| Compound | Space group | Case | Functional | Remark | Result |
|---|---|---|---|---|---|
| rock-salt TiC | Fm-3m | (111) top surface, current along [10-1], single crystal with fully diffuse surfaces | r²SCAN + a Boltzmann size-effect model | not checked against measurements; its bulk resistivity comes from a calculation that missed its lab check | square-wire resistivity at 295 K (5 nm wide) 59.8 μΩ cm; square-wire resistivity at 295 K (10 nm wide) 36.1 μΩ cm; square-wire resistivity at 295 K (20 nm wide) 23.7 μΩ cm |
| Al3Ir | #194 | anti-site disordering, LRO parameter 0.75, ordered = 1, random = 0 | PBEsol | the perfect host distorts too; the lattice partly rebuilt itself on relaxing | density of states at the Fermi level 0.25 states/(eV atom); energy above the perfect crystal 0.125 eV/atom |
| second intermediate in the aqueous oxidation of the Ge-S bond of GeH2(OH)-SGeH3 (a cluster model of GeS2) by Br2 | - | 3 further explicit waters, etchant at 1 mol/L, multistep oxidation; at this point: with the bond broken and a new group on the center | B3LYP-D4/C-PCM | - | Ge-S distance (bond to the leaving group) 4.370 Å |
| near-interfacial H_i defect in an a-ZrO2/a-Al2O3 stack | - | 2.2 Å inside a-Al2O3 from interface 1, coordinated by 1 O (q = +1) or 1 Al (q = -1) | r2SCAN | one site in one model; a metastable level in HSE06; the H stays a proton, with its electrons on the stack's own atoms; the same calculation in HSE06 missed its lab check | transition level above valence band of amorphous ZrO2 (+1/0) 3.95 eV; transition level above valence band of amorphous ZrO2 (0/-1) 2.72 eV |
| β-Si3N4(0001) surface terminated with 6.0 NH2 and 6.0 NH per nm² | - | band of the N-H stretch of weakly hydrogen-bonded NH2 bonded to Hf and Si (one mode per cell) at the reacting site before the step N-HfCl3* + NH3 → N-HfCl2(NH2)* + HCl (earlier: HfCl4 binds at N-H and loses Cl as HCl), 1.5 nm² per periodic cell | PBEsol | not checked against measurements; rough, from few k-points | infrared intensity (per cell, summed over both in-plane directions) 170 km/mol |
| nitrogen at the coincidence-lattice interface of rhodium (111) with the tantalum-terminated (0001) face of WC-type TaN | - | area per solute 1.00 nm², supercell with 16:13 surface cells, rotation angle 13.9°, in-plane strains in TaN of 1.5% and 1.5% | RPBE | the same calculation in r2SCAN missed its lab check; an idealized interface, with no sites tried inside the TaN; the conductor would break within itself first | Rice-Wang change in the work of separation per solute atom (negative if embrittling) (solute on the Rh fracture surface) -0.09 eV |
| gadolinium-doped Hf0.25Zr0.75O2 in the polar Pca2_1 phase, Gd on 12.5% of cation sites with compensating V_O on 3.12% of O sites | - | unstressed, one Zr21Hf7Gd4O62 special quasi-random structure, single-domain, long axis labelled 1, positive 3 along the polarization relative to the fluorite parent phase | r2SCAN | not checked against measurements; the polar phase is strongly distorted; a more distorted form of the stress-free polar phase is lower; uncertain, as one strain is very soft; linear only in small strains; functionals disagree widely | piezoelectric constant d33 -0.1 pm/V |
| amorphous In-Ga-Zn-O (In:Ga:Zn = 4:2:3) | - | interstitial H (charge 0; as H on metal; nearest metals Zn at 1.7 Å, In at 2.4 Å, Zn at 3.0 Å, In at 3.2 Å and Zn at 3.2 Å) | LAK on r²SCAN geometries | not checked against measurements; a learned potential made the glass; the structure isn't a minimum in HSE06; this form is never the stable one in HSE06 | standard deviation of the whole ESR pattern from In, Ga and H hyperfine splittings 20.1 mT; standard deviation of the whole ESR pattern from In, Ga and H hyperfine splittings (without the nucleus that adds most) 13.4 mT; participation ratio of the spin (as a share of a cell of about 170 atoms) 0.039 |
| P21/c monoclinic phase of ZrO2 with Al dopants on 12.5% of cation sites and Ta co-dopants on 12.5% | - | fully relaxed, single Zr24Al4Ta4O64 SQS | r²SCAN+rVV10 | - | mean static permittivity (at fixed strain) 20.3; lowest principal static permittivity (at fixed strain) 16.9; middle principal static permittivity (at fixed strain) 21.1; highest principal static permittivity (at fixed strain) 23.0 |
| Cu | #225 | Mn substituting for Cu at an extrinsic stacking fault (ESF) on (111) | r2SCAN | - | Bader charge of Mn (on the site nearest the fault plane) 0.70 e; distance from Mn to its nearest atom (on the site nearest the fault plane) 2.555 Å; Bader charge of Mn (far from the fault) 0.70 e; distance from Mn to its nearest atom (far from the fault) 2.554 Å; relaxation volume (far from the fault) 3.5 Å³ |
| clean TiN(100) | - | reaction RuO4 → RuO4* (between the inhibitors) at a full inhibitor layer of benzotriazole (bound by benzotriazole → C6H4N3* + ½ H2; 5.0 per nm²), in-plane cell area 1.78 nm² | optB88-vdW//r²SCAN+rVV10 | not checked against measurements | reaction energy (from the separated reactants to the adsorbed products) -2.79 eV |
| formation of [Zn(H2PO4)(H2O)5]⁺ from [Zn(H2O)6]²⁺ and H2PO4⁻ with release of H2O in aqueous solution | - | ligand, in any protonation state: phosphate | ωB97M-V/C-PCM//B3LYP-D4 with no outer waters | the same calculation in ωB97M-V/SMD missed its lab check | log10 of the binding constant at 25 °C 8.4 |